{"formula": "gas-phase dissociation HfCl3(NHMe)⁻ → HfCl3⁻ + NHMe", "xc": "ωB97M-V//ωB97X-D3(BJ)", "remark": "not checked against measurements", "D(0 K) [eV]": 3.72}
{"formula": "gas-phase dissociation C6F12O⁻ → i-C3F7⁻ + CF3CF2CO", "case": "parent molecule: perfluoro(2-methyl-3-pentanone)", "xc": "ωB97M-V//ωB97X-D3(BJ)", "remark": "not checked against measurements", "D(0 K) [eV]": 2.37}
{"formula": "the gas-phase dissociation AlF3(NHMe2)⁺ (in loosely held pieces) → AlF2(NHMe2)⁺ + F", "xc": "ωB97M-V//ωB97X-D3(BJ)", "remark": "not checked against measurements", "D(0 K) [eV]": 3.42}
{"formula": "gas-phase Bi⁻ formation from Bi(SiH3)⁻ by SiH3 elimination", "xc": "ωB97M-V//ωB97X-D3(BJ)", "remark": "not checked against measurements", "D(0 K) [eV]": 2.55}
{"formula": "removal of one neutral GeH3 fragment from the free Ti(GeH3)Cl3⁻ ion to leave TiCl3⁻", "xc": "ωB97M-V//ωB97X-D3(BJ)", "remark": "not checked against measurements", "D(0 K) [eV]": 2.22}
{"formula": "gas-phase dissociation InH2(NEtMe)⁻ → InH2⁻ + NEtMe", "xc": "ωB97M-V//ωB97X-D3(BJ)", "remark": "not checked against measurements", "D(0 K) [eV]": 1.75}
{"formula": "gas-phase dissociation AlF3(py)⁺ → AlF2(py) + F⁺", "case": "py: pyridine", "xc": "ωB97M-V//ωB97X-D3(BJ)", "remark": "not checked against measurements", "D(0 K) [eV]": 14.09}
{"formula": "gas-phase dissociation Mg(NEtMe)(OH)⁺ → Mg(OH) + NEtMe⁺ (rearranged)", "xc": "ωB97M-V//ωB97X-D3(BJ)", "remark": "not checked against measurements", "D(0 K) [eV]": 0.93}